Simulation summary

Crystal, System, Functional, Remark, "Log10 of the rate constant of crossing the barrier in s⁻¹ (from the adsorbed state, 25 °C)", "Log10 of the rate constant of crossing the barrier in s⁻¹ (from the adsorbed state, 250 °C)", "Log10 of the rate constant of crossing the barrier in s⁻¹ (from the adsorbed state, 600 °C)"
Si(111) with a single hydrogen atom chemisorbed on each first-layer silicon atom, "etch step (*Si)SiF3 + HF(g) + H2O(g) → *SiH + H2O(g) + SiF4(g) (HF breaking the last Si-Si back bond, with H2O as the proton's relay), simulation cell of 1.15 nm²", transition-state theory on HSE06-D3(BJ)//r2SCAN+rVV10 with a CCSD(T) cluster correction, r2SCAN+rVV10 missed its lab check on barriers; a lower path may exist, -19.1, -6.4, 0.3